Crystal	Space group	Functional	Computed band gap [eV]
rhombohedral CNb2Se2	R-3m	HSE06	0.0